DFT results

HSE run on CdPtSn (space group F-43m, no. 216) finished: computed band gap = 0.0 eV
WC run on Ba2Zn7Cd (space group P-4m2, no. 115) finished: computed band gap = 0.0 eV
HSE run on Pd2CdAuZn (space group Cmcm) finished: computed band gap = 0.0 eV
PBEsol+SOC run on NpAlGa (space group P63/mmc, no. 194) finished: computed band gap = 0.0 eV
GGA-PBEsol run on ZrNiCuSi2 (space group I-4m2) finished: computed band gap = 0.0 eV
revTPSS run on Ga3Y4BN8 (space group P3m1) finished: computed band gap = 0.4 eV
GGA-PBEsol run on CuBSSe (space group Cc, no. 9), under biaxial strain of +1.6% in the (100) plane, other dimensions fixed finished: computed band gap = 1.3 eV
HSE06+D3(BJ) run on NbI5 (space group P-1, no. 2), pressurized to 6 GPa finished: computed band gap = 0.8 eV; vs lab value: NbI5 (phase not stated) at ambient pressure: band gap = 1.0 eV
r2SCAN-L run on HgZn6Te7 (space group I-4m2) finished: computed band gap = 1.1 eV
GGA-PBEsol run on PtIrCu2Al2 (space group Fmm2, no. 42) finished: computed band gap = 0.0 eV
HSE run on Au6BBi2 (space group Fm-3m, no. 225) finished: computed band gap = 0.0 eV
vdW-DF run on CuSn3O4 (space group P4mm, no. 99) finished: computed band gap = 0.0 eV
HSE run on InAl4BAs6 (space group Cm, no. 8), using the InAl4BP6 cell parameters finished: computed band gap = 1.0 eV
GW (G0W0 from r2SCAN) run on CsAgC2 (space group P42/mmc, no. 131) finished: computed band gap = 4.2 eV
WC run on Mg2Cd2Se3Te (space group C2) finished: computed band gap = 1.3 eV
HSE run on PrCoSi (space group P4/nmm, no. 129) finished: computed band gap = 0.0 eV